Simulation summary

Calculations on H(ads) on RhAl(110) with Al/Rh termination and 7.9 P(ads) per nm² already present (1.01 nm² surface supercell) with rev-vdW-DF2 (remark: the surface itself rearranges; the layer rearranges into a lower form than its reference; the search may have missed a lower arrangement of the layer) yield a smallest bond length between H of the adsorbate and P of the surface of 1.43 Å.